## rhombohedral Bi2Se3(0001) covered by cubic Ni3Ge(111)
r²SCAN+rVV10 results
smallest cross-interface atomic separation: 2.39 Å
interface dipole barrier: 0.335 eV

## monoclinic ZrTe3(001) covered by tetragonal Pt2Si(100)
r²SCAN+rVV10 results
work of interfacial separation: 1.36 J m-2
smallest cross-interface atomic separation: 2.68 Å
Φ(Pt2Si) − Φ(ZrTe3): 0.450 eV

## film of body-centered cubic Nb(110) on hexagonal BeO(11-20)
r²SCAN+rVV10 with HSE06 band edges results
remark: this method failed a lab check: a barrier's change between two metals on one substrate
n-type Schottky barrier height: 4.50 eV
p-type Schottky barrier height: 5.09 eV

## B32 LiGa(111) covered by face-centered cubic Al(111)
r²SCAN+rVV10 results
work of interfacial separation: 1.00 J m-2
smallest cross-interface atomic separation: 2.63 Å
Φ(Al) − Φ(LiGa): 1.02 eV

## cubic IrP3(110)/cubic Ge(110) interface, coincidence cell 2
r²SCAN+rVV10 with HSE06 band edges results
valence-band offset (IrP3 minus Ge): 0.547 eV
conduction-band offset (IrP3 minus Ge): 0.572 eV

## In0.9375Ga0.0625As0.9375Sb0.0625/Al0.5In0.5As grown on InAs(001)
HSE06 + spin-orbit coupling results
conduction-band offset (Al0.5In0.5As minus In0.9375Ga0.0625As0.9375Sb0.0625): 0.639 eV
valence-band offset (In0.9375Ga0.0625As0.9375Sb0.0625 minus Al0.5In0.5As): 0.187 eV
computed band gap E_g of In0.9375Ga0.0625As0.9375Sb0.0625: 0.202 eV
computed band gap E_g of Al0.5In0.5As: 1.03 eV

## CdRu deposited on Al2O3
r²SCAN with HSE06 band edges results
remark: a learned potential made the glass; doubtful
p-type Schottky barrier height: 4.47 eV

## film of hexagonal Sr(0001) on rhombohedral KLaO2(0001)
r²SCAN+rVV10 with HSE06 band edges results
remark: this method failed a lab check: a barrier's change between two metals on one substrate
n-type Schottky barrier height: 4.40 eV
p-type Schottky barrier height: 0.734 eV

## tetragonal PbTiO3(100)/cubic ZnSe(110) interface
r²SCAN+rVV10 with HSE06 band edges results
valence-band offset (PbTiO3 minus ZnSe): -0.628 eV
conduction-band offset (PbTiO3 minus ZnSe): -0.112 eV

## cubic Cs2PbCl6(111) covered by hexagonal Nb2AlC(0001)
r²SCAN+rVV10 results
remark: this method failed a lab check: work of separation
work of interfacial separation: 2.68 J m-2

## trigonal HfS2(0001) covered by rhombohedral double perovskite Ba2BiSbO6(0001)
r²SCAN+rVV10 results
work of interfacial separation: 0.305 J m-2
smallest cross-interface atomic separation: 3.23 Å
interface dipole barrier: -1.12 eV

## wolframite-type InNbO4(110)/rhombohedral InF3(10-14) interface
r²SCAN+rVV10 with HSE06 band edges results
valence-band offset (InNbO4 minus InF3): 1.42 eV
conduction-band offset (InNbO4 minus InF3): -0.149 eV